First-principles data

Q: What does PET-MAD-S 1.6 (machine-learned potential) give for B5P2AsBi2 [P1]?
A: The bulk modulus K is 121 GPa.

Task: estimate the PBEsol result for lutetium monogermanide [P21/m].
Answer: bulk modulus K 93 GPa

Q: What does r2SCAN give for PdCoIn4 [P4/mmm]?
A: The bulk modulus K is 94 GPa.

Q: What does PBEsol give for Al5P3AsSb [R3m]?
A: The bulk modulus K is 75 GPa.

Q: What does PBEsol give for Ba2SrCu3As3 [R32]?
A: The bulk modulus K is 61 GPa.

Task: estimate the PBEsol result for Fe3Ir [R-3m].
Answer: bulk modulus K 225 GPa

Q: What does PBEsol give for Li2BaSrBi2 [C2/m]?
A: The bulk modulus K is 31 GPa.

Task: estimate the PBEsol result for Mg2AlNb6C3 [Cm] (remark: doubtful: it relaxed to a cell whose proportions differ from the given one's by over 8%).
Answer: bulk modulus K 147 GPa

Task: estimate the PBEsol result for Ni6In2N [Fm-3m].
Answer: bulk modulus K 182 GPa

Q: What does MACE-MPA-0 (machine-learned potential) give for MoRhPt [I4mm]?
A: The bulk modulus K is 259 GPa.

Task: estimate the PET-OMat-S (machine-learned potential) result for Zr2RuPtGe2 [Pmc21].
Answer: bulk modulus K 164 GPa

Task: estimate the PET-OMat-S (machine-learned potential) result for RhPt2Ga2 [P-3m1].
Answer: bulk modulus K 164 GPa